{"compound": "Zr2TiSnTe8", "space_group": "No. 10", "system": "I_Te (next to 1 Sn, 1 Ti and 1 Zr), 1 in 16", "method": "PET-OMat-S (machine-learned potential)", "remark": "doubtful: it includes the strain energy of another functional's geometry", "substitution energy [eV]": -0.60}
{"compound": "Zr2Pd2InSb", "space_group": "I-42d", "system": "Cu substituting for Pd, 1 in 8", "method": "PET-OMat-S (machine-learned potential)", "substitution energy [eV]": 1.45}
{"compound": "Co3Si", "space_group": "Fm-3m", "system": "Al substituting for Si, 1 in 8", "method": "r2SCAN meta-GGA", "substitution energy [eV]": -0.16}
{"compound": "In2Al4AsSb5", "space_group": "P1", "system": "Mg substituting for In (next to 1 As and 3 Sb), 1 in 4", "method": "r2SCAN meta-GGA", "remark": "doubtful", "substitution energy [eV]": 0.01}
{"compound": "Rh2Pt", "space_group": "No. 164", "system": "Ir_Pt, 1 in 9", "method": "MACE-MPA-0 (machine-learned potential)", "substitution energy [eV]": 0.11}
{"compound": "Hg2CuTi-type Mn2CoGe", "system": "In_Ge, 1 in 8", "method": "DFT (PBEsol)", "remark": "doubtful", "substitution energy [eV]": 1.46}
{"compound": "Yb2MnSe4", "space_group": "No. 141", "system": "Cr_Mn, 1 in 4", "method": "AM05", "remark": "doubtful: it includes the strain energy of another functional's geometry", "substitution energy [eV]": 1.30}
{"compound": "HfTiSb", "space_group": "No. 129", "system": "In_Sb, 1 in 8", "method": "DFT (PBEsol)", "substitution energy [eV]": 1.21}
{"compound": "Ni6CuIn5", "space_group": "No. 187", "system": "Pd_Ni, 1 in 18", "method": "PET-OMat-S (machine-learned potential)", "substitution energy [eV]": -0.41}
{"compound": "2H-WSe2", "space_group": "P63/mmc", "system": "C substituting for Se, 1 in 16", "method": "r2SCAN+rVV10", "remark": "doubtful: it includes the strain energy of another functional's geometry", "substitution energy [eV]": 3.10}
{"compound": "Cu3BiSe4", "space_group": "No. 121", "system": "Zr_Bi, 1 in 4", "method": "r2SCAN meta-GGA", "substitution energy [eV]": -2.97}
{"compound": "purple gold (AuAl2)", "system": "Ni_Al, 1 in 16", "method": "HSE06 hybrid DFT", "remark": "doubtful: it includes the strain energy of another functional's geometry", "substitution energy [eV]": 1.53}